Computed values

amorphous indium-gallium oxide (1:5 In:Ga), Ga atom (bonded to 4 O; 3.65 Å from the defect) at an O vacancy (charge +2; the missing O was bonded to 2 Ga; nearest metals Ga at 2.7 Å, Ga at 2.7 Å, Ga at 2.9 Å, Ga at 2.9 Å and Ga at 3.4 Å) | LAK on r²SCAN geometries (remark: such values missed their lab check; a learned potential made the glass; includes a lasting rearrangement of the glass) | C_Q (e²qQ/h) of ⁷¹Ga -11.8 MHz
reaction Ir(hfac)(CO)2(g) + 3/4 AlH3(N(CH3)3)(g) → Ir(s) + 3/4 AlH2(hfac)(g) + 1/2 CF3CHO(g) + 3/4 N(CH3)3(g) + 1/8 C2H4(g) + 2 CO(g), hfac: hexafluoroacetylacetonate | ωB97M(2) with measured sublimation enthalpies (remark: the same calculation in ωB97M-V missed its lab check) | heat of reaction at 298 K (ΔH) 0.70 eV